crystal & system & theory & remark & result \\
\hline
wurtzite CdS (P63mc) with an Al-for-Cd substitution level of 2.78%, 5.5×10²⁰ per cm³ & ordered neutral dopants, r2SCAN+rVV10 lattice parameters of the pristine host, spin-orbit coupling neglected & r2SCAN & the same calculation in HSE06 missed its lab check & calculated Δ(E$_C$ − E$_V$) of the pristine host with the same density n of jellium-compensated electrons -0.016 eV; blue shift of the absorption edge of the undoped host at the same electron concentration in jellium 1.077 eV; m*$_e$,opt of the undoped host at matched carrier density with jellium compensation 0.375 m₀; bare plasma energy of the jellium-doped host at the same electron density 1.43 eV \\
silicon-doped GaP (F-43m) with a dopant concentration of 3.9×10²⁰ atoms/cm³ (1.56% of the phosphorus replaced) & periodically repeated neutral dopants, lattice constants fixed at the undoped r2SCAN values, no SOC & TASK on r2SCAN geometries & the same calculation in HSE06 missed its lab check & calculated change in E$_g$ on adding as many holes to the undoped host in jellium 0.012 eV; Drude effective mass of the pure host with as many valence-band holes on a homogeneous negative background 0.424 m₀; ħω_p (unscreened, undoped host with jellium background, equal hole density) 1.12 eV \\
B-doped InGaZnO$_4$ (R3m, 11.1% of Zn sites substituted, 1.4×10²¹ cm⁻³) & crystalline, separate Ga and Zn layers, periodic dopants (q = 0, site sym. m), undoped r2SCAN cell, w/o SOC & LAK on r2SCAN geometries & the same calculation in HSE06 missed its lab check; another form is close in energy, and other methods may prefer it & calculated Δ(E$_C$ − E$_V$) of the pristine host with the same density n of jellium-compensated electrons 0.017 eV; blue shift of the absorption edge of the undoped host at the same electron concentration in jellium 1.343 eV; m*$_e$,opt of the undoped host at matched carrier density with jellium compensation 0.465 m₀; bare plasma energy of the jellium-doped host at the same electron density 2.01 eV \\
carbon-doped InSb (F-43m) with a dopant concentration of 9.0×10²⁰ atoms/cm³ (6.25% of the antimony replaced) & ordered neutral dopants, r2SCAN+rVV10 lattice parameters of the pristine host, spin-orbit coupling neglected & r2SCAN & the same calculation in HSE06 missed its lab check & calculated change in E$_g$ on adding as many holes to the undoped host in jellium 0.008 eV; absorption-edge blueshift for the pristine host with as many holes and a uniform compensating background 0.621 eV; Drude effective mass of the pure host with as many valence-band holes on a homogeneous negative background 0.404 m₀; ħω_p (unscreened, undoped host with jellium background, equal hole density) 1.75 eV \\
Re-doped 2H-MoS$_2$ (P63/mmc) with 3.12% of Mo sites substituted (5.8×10²⁰ cm⁻³) & periodically doped bulk layered solid, neutral dopants, cell held at the pristine r2SCAN+rVV10 size and shape, no spin-orbit interaction & LAK on r2SCAN+rVV10 geometries & the same calculation in HSE06 missed its lab check & calculated Δ(E$_C$ − E$_V$) of the pristine host with the same density n of jellium-compensated electrons -0.001 eV \\
aluminum-doped ZnTe (F-43m) with a dopant concentration of 2.8×10²⁰ atoms/cm³ (1.56% of the zinc replaced) & ordered neutral dopants, r2SCAN+rVV10 lattice parameters of the pristine host, spin-orbit coupling neglected & LAK on r2SCAN geometries & the same calculation in HSE06 missed its lab check & calculated Δ(E$_C$ − E$_V$) of the pristine host with the same density n of jellium-compensated electrons -0.003 eV \\
anatase TiO2 (I41/amd) with F on 3.12% of the O sites (1.8×10²¹ cm⁻³) & periodic array of neutral dopants, at the undoped r2SCAN lattice, no spin-orbit coupling & HSE06 on r2SCAN geometries & this method missed its lab check & calculated Δ(E$_C$ − E$_V$) of the pristine host with the same density n of jellium-compensated electrons -0.060 eV; m*$_e$,opt of the undoped host at matched carrier density with jellium compensation 0.952 m₀; bare plasma energy of the jellium-doped host at the same electron density 1.63 eV \\
Re-doped InGaZnO$_4$ (R3m, 11.1% of In sites substituted, 1.4×10²¹ cm⁻³) & gallium and zinc occupying different crystal layers, neutral dopant superlattice, r2SCAN cell parameters of the undoped host, SOC excluded & TASK on r2SCAN geometries & the same calculation in HSE06 missed its lab check & calculated Δ(E$_C$ − E$_V$) of the pristine host with the same density n of jellium-compensated electrons -0.034 eV; blue shift of the absorption edge of the undoped host at the same electron concentration in jellium 1.244 eV; m*$_e$,opt of the undoped host at matched carrier density with jellium compensation 0.473 m₀; bare plasma energy of the jellium-doped host at the same electron density 1.99 eV \\